First-principles data

Crystal; Case; Method; Remark; Result
polar orthorhombic (Pca21) Hf0.5Zr0.5O2 with Ga on 3.12% of the cation sites and F on 1.56% of the anion sites; stress-free, one quasi-random Zr16Hf15GaO63F cell, lowest unconstrained path found for polarization reversal in 32 formula units; r2SCAN+rVV10; -; "transition-state cell volume normalized per cation site 33.53 Å3; calculated Eg (at the transition state) 4.7 eV"
Lu-doped layered hexagonal Al0.83Sc0.17N (12.5% of cation sites, layers held flat); stress-free, Al34Sc8Lu6N48 SQS supercell, one configuration; r2SCAN+rVV10; -; "cell volume per cation 22.05 Å3; axial ratio c/a 1.258"
Pca2₁ HfO2 with 3.12% Ca on cation sites, compensated by vacancies on 1.56% of O sites; film orientation (001), biaxial strain -2%, one Hf31CaO63 SQS, switching path: uniform, polar ↔ spacer layer swap; r2SCAN+rVV10; -; "transition-state cell volume normalized per cation site 32.36 Å3; calculated Eg (at the transition state) 4.4 eV"
Mg-Nb co-doped wurtzite GaN with 4.17% Mg and 2.08% Nb on the cation sites; no applied stress, one quasirandom Ga45Mg2NbN48 supercell, single-domain homogeneous reversal by way of the h-BN-type structure; r2SCAN+rVV10; -; "transition-state cell volume normalized per cation site 22.33 Å3; c/a ratio at the transition state 1.414; calculated Eg (at the transition state) 1.9 eV"
Hf0.5Zr0.5O2 in the tetragonal P42/nmc phase with 3.12% carbon substitution on the cation sublattice; stress-free, Zr16Hf15CO64 SQS supercell, one configuration; r2SCAN+rVV10; the tetragonal cell is distorted, and is tetragonal only on average; cell volume per cation 33.54 Å3
monoclinic (P21/c) HfO2; clamped to the polar phase's (111) plane at +3% biaxial strain, in its own lowest orientation; r2SCAN+rVV10; -; "cell volume per cation 33.58 Å3; half the trace of the in-plane stress tensor (tensile positive) 0.6 GPa"
ZrO2:(Gd,F) in the polar Pca2₁ phase, 3.12% cation-site Gd and 1.56% anion-site F; all stresses relaxed to zero, one SQS model Zr31GdO63F, homogeneous (not domain-wall) switching with polar and spacer layers swapped; r2SCAN+rVV10; 4f levels left out; "transition-state cell volume normalized per cation site 34.27 Å3; calculated Eg (at the transition state) 4.7 eV"
antipolar orthorhombic (Pbca) ZrO2; clamped to the polar phase's (111) plane at -1% biaxial strain, in its own lowest orientation; r2SCAN+rVV10; -; "cell volume per cation 33.35 Å3; half the trace of the in-plane stress tensor (tensile positive) -3.2 GPa"
monoclinic P21/c HfO2 doped with 6.25% Si on the cation sites; polar-phase (111) in-plane lattice, ε∥ = +3%, this phase in its lowest-energy epitaxial orientation, single quasirandom Hf30Si2O64 supercell; r2SCAN+rVV10; -; "cell volume per cation 33.43 Å3; half the trace of the in-plane stress tensor (tensile positive) 0.3 GPa"
wurtzite-structure ZnO with 75% of its cation sites occupied by Mg; stress-free, Mg36Zn12O48 SQS supercell, one configuration; r2SCAN+rVV10; -; "cell volume per cation 23.43 Å3; axial ratio c/a 1.558; mean internal coordinate u 0.3898"
wurtzite-structure ZnO with 50% of its cation sites occupied by Mg; (0001) epitaxial film, -3% biaxial strain, alloy modeled by one Zn24Mg24O48 SQS; r2SCAN+rVV10; -; "cell volume per cation 22.74 Å3; axial ratio c/a 1.680; mean internal coordinate u 0.3701; half the trace of the in-plane stress tensor (tensile positive) -6.9 GPa"
wurtzite Al0.67Sc0.33N with La on 8.33% of the cation sites; (0001) film at +3% biaxial strain, one quasi-random Al28Sc16La4N48 cell, uniform polarization reversal through the layered hexagonal structure; r2SCAN+rVV10; -; "transition-state cell volume normalized per cation site 23.12 Å3; c/a ratio at the transition state 1.324; calculated Eg (at the transition state) 1.5 eV"
antipolar Pbca-HfO2 with 9.38% of the host cations replaced by zinc and 4.69% of the oxygen sites left vacant to compensate; stress-free, Hf29Zn3O61 SQS supercell, one configuration; r2SCAN+rVV10; -; cell volume per cation 32.78 Å3
Ca-Hf co-doped wurtzite GaN with 8.33% Ca and 8.33% Hf on the cation sites; stress-free, Ga40Ca4Hf4N48 SQS supercell, one configuration; r2SCAN+rVV10; -; "cell volume per cation 24.07 Å3; axial ratio c/a 1.601; mean internal coordinate u 0.3818"
Li/V co-doped zinc-blende AlN (16.7% Li and 16.7% V, as fractions of cation sites); stress-free, Al32Li8V8N48 SQS supercell, one configuration; r2SCAN+rVV10; an electronic state is unsure; cell volume per cation 21.32 Å3
germanium-doped Hf0.5Zr0.5O2 in the polar Pca2_1 phase, Ge on 3.12% of cation sites; zero pressure, single Zr16Hf15GeO64 SQS realization, uniform (no nucleation or domain walls) switching via Pbcm with through-plane O displacement past the cations; r2SCAN+rVV10; -; "transition-state cell volume normalized per cation site 32.50 Å3; calculated Eg (at the transition state) 4.2 eV"